Simulation summary

1. surface reaction Ti(C6H6)2(ad) → Ti(C6H6)(ad) + C6H6(ad) on Si-terminated TiSi2(021) (C49 phase, axis order a < c < b): harmonic transition-state theory on RPBE//rev-vdW-DF2 (remark: the path may rise further; only an estimate, as no saddle converged; the reactant is unbound in this method, so this means little) log10 of the forward rate constant in s⁻¹ (200 °C) 9.2, log10 of the forward rate constant in s⁻¹ (300 °C) 9.8, log10 of the forward rate constant in s⁻¹ (400 °C) 10.2
2. reaction IrCp(CO)2* + O* → Ir(cyclo[CCHCHCHCH])(CO)2* + OH* on Ir(111) precovered with 5.0 O per nm², slab cell with a surface area of 1.61 nm²: harmonic transition-state theory on rev-vdW-DF2 (remark: this method missed its lab check on clean surfaces' barriers; an adsorbate's ring lies on the surface, and has nearly left its metal; may be too fast, as any rise to the separated fragments isn't counted) log10 of the forward rate constant in s⁻¹ (200 °C, per site at unit coverages) 3.1, log10 of the forward rate constant in s⁻¹ (300 °C, per site at unit coverages) 5.0, log10 of the forward rate constant in s⁻¹ (400 °C, per site at unit coverages) 6.3
3. reaction Co(Me-amd)2* → Co(CH3NC(CH3)NCH2)(Me-amd)* + H* on Co/Si-terminated CoSi(100) precovered with 6.4 Cl per nm², 1.56 nm² cell, Me-amd: N,N'-dimethylacetamidinate: harmonic transition-state theory on RPBE//rev-vdW-DF2 (remark: the barrier may be far too high, as the path may not begin at the reactant's lowest pose; the surface itself rearranges; the layer rearranges into a higher form than its reference, and a lower one may exist; the barrier may be too low, as DFT didn't follow the whole path; may be too fast, as any rise to the separated fragments isn't counted; the reactant is unbound in this method, so this means little) log10 of the forward rate constant in s⁻¹ (200 °C) 2.9, log10 of the forward rate constant in s⁻¹ (300 °C) 4.7, log10 of the forward rate constant in s⁻¹ (400 °C) 6.0
4. MoOF4(a) → MoOF3(a) + F(a) on the Mo(110) surface with a preadsorbed oxygen density of 10.7 atoms/nm², slab cell with a surface area of 1.12 nm²: harmonic transition-state theory on RPBE//rev-vdW-DF2 (remark: the layer rearranges into a higher form than its reference, and a lower one may exist; an adsorbed state may be short-lived; the layer has a lower arrangement that the search missed; the reactant is unbound in this method, so this means little) log10 of the forward rate constant in s⁻¹ (200 °C) 13.0, log10 of the forward rate constant in s⁻¹ (300 °C) 13.1, log10 of the forward rate constant in s⁻¹ (400 °C) 13.1
5. dissociation AlH(Me-amd)* → AlH* + Me-amd* on the Al/Ru-terminated RuAl(110) surface, Me-amd: N,N'-dimethylacetamidinate: harmonic transition-state theory on rev-vdW-DF2 (remark: this method missed its lab check on barriers; only an estimate, as no saddle converged) log10 of the forward rate constant in s⁻¹ (200 °C) 0.2, log10 of the forward rate constant in s⁻¹ (300 °C) 2.0, log10 of the forward rate constant in s⁻¹ (400 °C) 3.3, log10 of the backward rate constant in s⁻¹ (300 °C, per site at unit coverages) 8.9
6. CH3CH2OH(a) → CH2CH2OH(a) + H(a) on the Ru(0001) surface with a preadsorbed chlorine density of 5.9 atoms/nm², slab cell with a surface area of 1.02 nm²: harmonic transition-state theory on rev-vdW-DF2 (remark: this method missed its lab check on clean surfaces' barriers; the barrier may be too high, as the path starts above the reactants' lowest state) log10 of the forward rate constant in s⁻¹ (200 °C) 4.4, log10 of the forward rate constant in s⁻¹ (300 °C) 5.6, log10 of the forward rate constant in s⁻¹ (400 °C) 6.5, log10 of the backward rate constant in s⁻¹ (300 °C, per site at unit coverages) 8.2
7. *SiF2CH3 → *SiFCH3 + *F on the Si/Ti-terminated Ti5Si3(0001) facet: harmonic transition-state theory on r²SCAN+rVV10//rev-vdW-DF2 (remark: the same calculation in rev-vdW-DF2 missed its lab check on barriers; run without spin, with rev-vdW-DF2's change with spin added; the program warned about an electronic state) log10 of the forward rate constant in s⁻¹ (200 °C) -0.1, log10 of the forward rate constant in s⁻¹ (300 °C) 2.1, log10 of the forward rate constant in s⁻¹ (400 °C) 3.7, log10 of the backward rate constant in s⁻¹ (300 °C, per site at unit coverages) -3.8
8. reaction Ni(dmap)2* → Ni(dmap)* + dmap* on Al/Ni-terminated NiAl(110) precovered with 12.2 Al per nm², 1.64 nm² cell, dmap: 1-dimethylamino-2-propoxide: harmonic transition-state theory on r²SCAN+rVV10//rev-vdW-DF2 (remark: the same calculation in rev-vdW-DF2 missed its lab check on clean surfaces' barriers; the saddle is mainly another motion than the bond's breaking; may be too fast, as any rise to the separated fragments isn't counted; DFT didn't follow the whole path; further bonds break past the saddle) log10 of the forward rate constant in s⁻¹ (200 °C) 11.5, log10 of the forward rate constant in s⁻¹ (300 °C) 11.8, log10 of the forward rate constant in s⁻¹ (400 °C) 11.9, log10 of the reaction probability per collision from the gas (300 °C) 0.0
9. CH2CCH(ads) → CH2CC(ads) + H(ads) on Al/Cu-terminated η2-CuAl(001) in the b < c < a axis setting: harmonic transition-state theory on rev-vdW-DF2 (remark: this method missed its lab check on barriers) log10 of the forward rate constant in s⁻¹ (200 °C) 1.2, log10 of the forward rate constant in s⁻¹ (300 °C) 3.3, log10 of the forward rate constant in s⁻¹ (400 °C) 4.8, log10 of the backward rate constant in s⁻¹ (300 °C, per site at unit coverages) 7.2
10. the reaction HCOOH* → CHOH* + O* on Rh(211) precovered with 9.4 CO per nm², 1.07 nm² cell: harmonic transition-state theory on optB88-vdW//rev-vdW-DF2 (remark: the same calculation in rev-vdW-DF2 missed its lab check on clean surfaces' barriers; the barrier may be too high, as the path starts above the reactants' lowest state) log10 of the forward rate constant in s⁻¹ (200 °C) -10.6, log10 of the forward rate constant in s⁻¹ (300 °C) -6.7, log10 of the forward rate constant in s⁻¹ (400 °C) -4.0, log10 of the backward rate constant in s⁻¹ (300 °C, per site at unit coverages) 4.3, log10 of the reaction probability per collision from the gas (300 °C, if the layer doesn't block it) -17.0
11. decomposition of adsorbed SiF(CH3)3 to adsorbed SiF(CH3)2 and adsorbed CH3 on the W(110) surface: harmonic transition-state theory on rev-vdW-DF2 (remark: this method missed its lab check on barriers; a lower path, on which other bonds change too, may exist; only an estimate, as no saddle converged) log10 of the forward rate constant in s⁻¹ (200 °C) -1.4, log10 of the forward rate constant in s⁻¹ (300 °C) 0.9, log10 of the forward rate constant in s⁻¹ (400 °C) 2.5, log10 of the backward rate constant in s⁻¹ (300 °C, per site at unit coverages) -7.6, log10 of the reaction probability per collision from the gas (300 °C) -10.7
12. Al(CH3CH(CH2)CH3)3Cl(a) → Al(CH3CH(CH2)CH3)3(a) + Cl(a) on Al-terminated D0_23-type ZrAl3(110): harmonic transition-state theory on RPBE//rev-vdW-DF2 (remark: a reactant or product has no intact minimum) log10 of the forward rate constant in s⁻¹ (200 °C) 8.1, log10 of the forward rate constant in s⁻¹ (300 °C) 9.0, log10 of the forward rate constant in s⁻¹ (400 °C) 9.6